First-principles data

According to a learned potential, harmonic, on a structure that the potential relaxed and DFT didn't, IrKCs<sub>2</sub>Br<sub>6</sub> [Fm-3m] (element: Cs) has a lowest zone-center optical phonon frequency (MLIP, imaginary shown as negative) of -9 1/cm, a highest zone-centre mode wavenumber from an ML force field neglecting LO/TO splitting of 237 1/cm, a lowest phonon frequency at cell-doubling wavevectors from a machine-learning potential (negative if imaginary) of -1 1/cm, a wavenumber of the largest imaginary mode from a machine-learned force field (written as negative, 0 if absent) of -9 1/cm and a highest phonon frequency from a machine-learned interatomic potential of 246 1/cm.